Computed values

Ti3CN2 [Cmcm, orthorhombic], (110) face, d_slab = 8.0 Å / r2SCAN+rVV10 / density of electronic states g(E) within roughly 0.2 eV on either side of the Fermi level 0.277 states/eV per atom